{"formula": "gaseous Fe(C4H6)(CO)3", "case": "C4H6: butadiene", "xc": "PBE0-D3(BJ)", "min. d(Fe-C) (central atom–ligand) [Å]": 1.758, "longest Fe–C coordination distance at the Fe center [Å]": 2.081, "IAO charge on the central Fe [e]": 0.64, "net atomic charge of the central iron atom by Bader partitioning [e]": 0.77}
{"formula": "ferroelectric LiNbO3", "sg": "R3c", "case": "Ti on Nb's site", "xc": "HSE06", "remark": "less sure for a partly filled d or f shell; the host's gap is unsure; this method missed its lab check", "ε(+3/+2) − E_v [eV]": 1.12, "E_c − ε(+3/+2) [eV]": 4.11}
{"formula": "pristine Ru(0001)", "case": "N atom (bonded to 2 C and Al, and to Ru of the surface; one of 3 alike) of intact adsorbed Al(NMe2)3, 0.99 nm⁻² coverage", "xc": "r2SCAN on r2SCAN+rVV10 geometries", "Bader effective charge of nitrogen in the ground state [e]": -1.39, "atoms-in-molecules (AIM) charge on N with the core vacancy present and its charge counted [e]": -1.27, "core-hole-induced increase in the adsorbate's Bader electron count (overestimates CT)": 0.60}
{"formula": "Σ17 (334)[1-10] symmetric tilt grain boundary in bcc Ta", "xc": "r2SCAN", "remark": "may include another fault beside the boundary; a lower structure may exist", "shortest Ta-Ta contact [Å]": 2.52}
{"formula": "amorphous silicon nitride with 20 at.% incorporated H (SiN:H, simulated as Si₄₄N₆₂H₂₆)", "case": "one NO molecule, in the limiting constriction of one cell, whose centre lies 1.8 Å from the nearest atom of the undistorted network, shortest contact 2.03 Å for O···H", "xc": "r2SCAN+rVV10", "remark": "not checked against measurements; the glass is a bond-switching model; bonds of the glass change; the search can miss sites where the gas takes an electron or reacts; for the intact gas, which may also react with the glass; the gas reacts beyond the saddle", "activation energy of permeability (peak of the lowest-barrier path across the glass, gas-phase reference) [eV]": 1.83, "E_a for diffusion (highest transition state on the easiest route through the glass vs. the most stable site) [eV]": 1.75, "ZPE-corrected minus uncorrected permeation barrier [eV]": 0.06}
{"formula": "GaP", "case": "Gaᵢ defect, charge +2, spin 1/2, about Td symmetry, nucleus: P with 5 Ga at 2.41 to 2.46 Å, 2.41 Å from the atom with the most spin, mean of 4 alike", "xc": "PBEsol on HSE06 geometries", "net unpaired spin inside the atomic Voronoi polyhedron [electrons]": 0.041}
{"formula": "one Cu adatom on Cu(100) with substitutional Sn at x = 0.25 in the first atomic layer", "xc": "PBEsol", "remark": "not checked against measurements; the adatom is partly embedded, or the surface buckles under it; the added element's arrangement is assumed", "ΔE_hop, easy direction [eV]": 0.557}
{"formula": "splitting of surface-bound WF into adsorbed tungsten and fluorine atoms on Si-terminated tetragonal WSi₂(112)", "xc": "harmonic transition-state theory on rev-vdW-DF2", "remark": "this method missed its lab check on barriers", "log10 k_fwd (s⁻¹) at 200 °C": 1.4, "log10 k_fwd (s⁻¹) at 300 °C": 3.3, "log10 k_fwd (s⁻¹) at 400 °C": 4.7, "common logarithm of the rate constant of the back reaction in s⁻¹ per site, at 300 °C and unit coverages": 7.9}
{"formula": "gaseous ZrCl", "case": "name: zirconium monochloride", "xc": "ωB97M-V without VV10//ωB97X-D3(BJ)", "remark": "not checked against measurements; a ground state's spin is unsure", "mean static electronic polarizability volume α′ [Å³]": 17.8}
{"formula": "fluorinated monoclinic ZrO₂(001) carrying 7.5 μ-F per nm², after 5.6 HF per nm² have adsorbed", "case": "1.07 nm² surface cell", "xc": "r2SCAN+rVV10", "remark": "a rebuilt layer, which a real surface needn't reach; from a provisional projection", "initial-state average ICOHP of the back bonds to Zr left unbroken, for surface O that gains 1 added H neighbors [eV]": -6.78, "bond-averaged ICOHP for intact back bonds from surface O with 1 added H to neighboring Zr, after modification [eV]": -4.42}
{"formula": "dried amorphous SiO2, with strained, exposed Si and 1.4 free OH per nm²", "case": "N atom (bonded to 3 C, and to Si of the surface) of intact adsorbed NMe3, coverage 0.69 per nm²", "xc": "r2SCAN ΔSCF on r2SCAN+rVV10 geometries", "remark": "its lab check passed, but had no case like this; one small patch, and a learned potential made the glass; the surface is metastable, as it has a lower form", "nitrogen 1s ionisation energy referred to the adsorbate-free surface's vacuum level after calibration against a single measured line [eV]": 407.31}
{"formula": "substitutional Cl on the O site in amorphous In-Ga-O (In:Ga = 1:2)", "case": "parent site O, CN = 3: Ga 1.82 Å, In 2.10 Å, In 2.21 Å, Fermi level: CBM, references: ½Cl₂, ½O₂", "xc": "HSE06", "remark": "a learned potential made the glass; not checked against measurements; one site in one model", "charged-state formation energy (q = +1) [eV]": 1.44}
{"formula": "pair of neutral N and Lu atoms in vacuum", "case": "most stable electronic state found, plus sign indicates excess positive charge on the Lu side", "xc": "scalar-relativistic r2SCAN", "μ(R = 1.1 Å) [D]": 1.36, "μ(R = 1.2 Å) [D]": 1.91, "μ(R = 1.3 Å) [D]": 0.97, "μ(R = 1.4 Å) [D]": 1.92, "μ(R = 1.5 Å) [D]": 3.76, "μ(R = 1.6 Å) [D]": 3.88}
{"formula": "GaAs", "case": "Ru_Ga defect, 1E20 defects/cc, defect charge +1, free-carrier scattering off", "xc": "PBEsol (partly with r2SCAN force constants) + T-matrix and Boltzmann transport", "remark": "the same calculation in r2SCAN missed its lab check on dopants that give free carriers; the defect's scattering is probably a little low; from a small supercell, whose images affect the defect strongly", "κ_L at 200 K [W/mK]": 44.4, "κ_L at 400 K [W/mK]": 21.9, "κ_L at 600 K [W/mK]": 14.2}
{"formula": "ferroelectric orthorhombic HfO₂", "case": "V_O–V_O pair, lowest-energy configuration for each charge state", "xc": "r2SCAN", "remark": "the supercell may bias an open shell's anisotropy; not checked against measurements", "dΔE_f/dε for (001) in-plane biaxial strain (positive in tension), q = +1, ε_F = 0 at the VBM [meV/%]": 32, "strain coefficient of the formation energy for uniaxial stress along [100], tension positive, charge state q = +1, E_F = VBM [meV/%]": 11}
{"formula": "the gas-phase dissociative ionization e⁻ + BiOCl → BiO⁺ + Cl + 2 e⁻", "xc": "B2GP-PLYP-D3(BJ)//ωB97X-D3(BJ)", "remark": "not checked against measurements", "thermochemical reaction threshold ΔE(0 K) [eV]": 10.86}
{"formula": "reaction TaF5(g) + 4/3 (CH3)2NNH2(g) → TaN(s) + 5/3 HCN(g) + CH4(g) + 5 HF(g)", "xc": "optB88-vdW//rev-vdW-DF2", "remark": "this method missed its lab check, putting depositions too far uphill", "ΔE_el for the reaction [eV]": 4.49, "Δ_rG at 200 °C, p_i = 1 bar for every gas [eV]": 0.60, "Δ_rG at 300 °C, p_i = 1 bar for every gas [eV]": -0.12, "Δ_rG at 400 °C, p_i = 1 bar for every gas [eV]": -0.85}
{"formula": "a-Si₃N₄ with 4.3 NH₂/nm² and 4.3 NH/nm²", "case": "reaction N-H* + SiMe3(OMe) → N-SiMe3* + MeOH (SiMe3(OMe) = methoxytrimethylsilane), 1.16 nm² supercell", "xc": "r2SCAN+rVV10", "remark": "one patch of a glass that a learned potential made; the slab has a lower form", "H–O separation at the saddle point for the bond that forms [Å]": 1.62, "Si–N separation at the saddle point for the bond that forms [Å]": 1.86, "d_TS(N–H) of the bond cleaved in the reaction [Å]": 1.05, "d_TS(Si–O) of the bond cleaved in the reaction [Å]": 2.38, "lower bound on the imaginary frequency of the transition state [1/cm]": 122, "ZPE correction to the transition-state energy, relative to the separated reactants [eV]": 0.05}
{"formula": "pair of neutral Fe and Ta atoms in vacuum", "case": "lowest-energy state found, with respect to the isolated atoms", "xc": "scalar-relativistic LDA", "remark": "not checked against measurements", "interatomic potential at 0.3 Å [eV]": 10372.8, "interatomic potential at 0.35 Å [eV]": 6871.1, "interatomic potential at 0.4 Å [eV]": 4638.3, "interatomic potential at 0.45 Å [eV]": 3216.2, "interatomic potential at 0.5 Å [eV]": 2293.2, "interatomic potential at 0.6 Å [eV]": 1228.5}
{"formula": "pair of neutral V and Ta atoms in vacuum", "case": "most stable electronic state found, plus sign indicates excess positive charge on the Ta side", "xc": "scalar-relativistic r2SCAN", "μ(R = 0.3 Å) [D]": -0.12, "μ(R = 0.35 Å) [D]": 1.30, "μ(R = 0.4 Å) [D]": 1.53, "μ(R = 0.45 Å) [D]": -1.42, "μ(R = 0.5 Å) [D]": -3.41, "μ(R = 0.6 Å) [D]": -3.90}
{"formula": "an isolated pair of neutral Na and Os atoms", "case": "lowest electronic state found, classical scattering by the repulsive part of the potential, Os striking Na at rest, by laboratory energy", "xc": "scalar-relativistic r2SCAN", "remark": "not checked against measurements", "nuclear stopping cross-section S_n(E) at E = 927 eV [eV Å²]": 646, "nuclear stopping cross-section S_n(E) at E = 2782 eV [eV Å²]": 1160, "nuclear stopping cross-section S_n(E) at E = 9275 eV [eV Å²]": 1990, "nuclear stopping cross-section S_n(E) at E = 27824 eV [eV Å²]": 3000}
{"formula": "GaN", "case": "B_Ga–Mg_Ga pair, charge -1, C1 symmetry, local vibrational mode: the 5th highest of 8, in a phonon gap", "xc": "r2SCAN", "remark": "its lab check passed, but had no case like this", "¹¹B→¹⁰B isotope shift of the harmonic frequency for the defect's B atom [1/cm]": 6.8}
{"formula": "gas-phase reaction Mg(thd)2 + NH3 → Mg(NH2)(thd) + Hthd", "case": "thd: 2,2,6,6-tetramethyl-3,5-heptanedionato", "xc": "ωB97M(2)//PBE0-D3(BJ)", "remark": "not checked against measurements", "molar enthalpy of reaction, Δ_rH_m, at 298 K [kJ/mol]": 195.7}
{"formula": "low-density amorphous InGaZnO₄ (5.24 g/cm³)", "case": "O atom (neighbours Zn at 1.94 Å (which has 4 O), Zn at 1.96 Å (4 O), In at 2.00 Å (4 O); 3.72 Å from the defect) at an O vacancy (charge 0; the missing O was bonded to 1 In, 1 Ga and 1 Zn; nearest metals Zn at 1.7 Å, In at 1.7 Å, Ga at 2.8 Å, In at 3.1 Å and Ga at 3.3 Å), broadened by 1 eV, energy scale aligned to the experimental peak of ZnO", "xc": "r2SCAN with half a core hole", "remark": "such values missed their lab check; a learned potential made the glass", "O K-edge absorption onset at a cross section of 0.25 Mb [eV]": 530.64, "center of mass of the O K-edge XAS spectrum between 528 and 548 eV [eV]": 538.60, "oxygen K-edge absorption peak energy (1st of 2 peaks) [eV]": 536.7, "energy position of oxygen K-edge XANES peak 2 of 2 [eV]": 538.7}
{"formula": "(001) rs-SrO/rs-BaO SL", "case": "alternating 3 and 1 cation planes, zero stress", "xc": "LDA", "remark": "not checked against measurements", "energy relative to 0.75 rock-salt SrO + 0.25 rock-salt BaO [meV per formula unit]": 62.7}
{"formula": "gas-phase ion-pair formation e⁻ + Mo(iPr)Cl5 → Mo(iPr)Cl4⁺ (rearranged) + Cl⁻ + e⁻", "xc": "r2SCAN-D4//ωB97X-D3(BJ)", "remark": "not checked against measurements", "thermochemical reaction threshold ΔE(0 K) [eV]": 5.78}
{"formula": "pair of neutral F and Rb atoms in vacuum", "case": "collision: head-on, energy: CM frame, electronic state: lowest found", "xc": "scalar-relativistic Hartree-Fock", "remark": "not checked against measurements", "closest-approach distance at 1000 eV [Å]": 0.4404, "closest-approach distance at 3000 eV [Å]": 0.2872}
{"formula": "Si₃₆N₂₂C₂₈H₅₄ model of a-SiCN:H at 39 at% H", "case": "reaction Si-H + CH3OH → Si-OCH3 + H2 of one molecule with one Si-H bond, for one reaction site picked to give a low-energy transition state, where H bonded to 1 Si is displaced from Si bonded to 1 H, 2 N and 1 C, breaking a 1.49 Å bond", "xc": "PBE0-D3(BJ) on r2SCAN+rVV10 geometries", "remark": "not checked against measurements; the glass is a bond-switching model", "pre-reactive complex energy relative to the separated reactants (free molecule and empty glass) [eV]": -0.57}
{"formula": "regular Si-N bond near the interface of nitrided SiO2 on 4H-SiC(11-20)", "case": "0.8 Å into the 4H-SiC from interface 1, total charge 0, reaction: among the atoms of Si-N + HF, a step that breaks F-H and forms Si-F and N-H", "xc": "r2SCAN", "remark": "one path at one site in one model; a more direct path may be much lower; not checked against measurements", "energy barrier from the initial state to the transition state [eV]": 1.55, "energy of the transition state relative to the final state [eV]": 1.10}
{"formula": "SiO2 on Si(001)", "case": "Si atom (bonded to 1 F at 1.57 Å and 3 O at 1.60 Å; bonded to the added F; 3.7 Å into the amorphous SiO2 from the interface) at an O dangling bond (backed by one Si) with F in place of the O (charge 0; 3.9 Å into the amorphous SiO2 from the interface) in a stack", "xc": "HSE06 ΔSCF", "remark": "atoms' shifts narrowly missed their lab check; one small model of the interface; the frozen core made Si's shifts 12% too large in test molecules; includes this model's interface dipole", "Si 2p core-level shift relative to the mean binding energy inside defect-free Si [eV]": 4.33}
{"formula": "gas-phase fragmentation of the AsBr₂⁻ anion to Br⁻ and neutral AsBr", "xc": "ωB97M-V//ωB97X-D3(BJ)", "remark": "not checked against measurements; a ground state's spin is unsure", "0 K dissociation energy [eV]": 1.19}
{"formula": "Ca4In2N", "sg": "I41/amd", "case": "r2SCAN structure", "xc": "HSE06", "ρ₀λ product along a (constant mean free path approximation) [×10⁻¹⁶ Ω m²]": 28.8, "ρ₀λ product along c (constant mean free path approximation) [×10⁻¹⁶ Ω m²]": 132, "ρ·λ (constant-MFP model, with ρ taken as 3/Tr σ) [×10⁻¹⁶ Ω m²]": 38.9}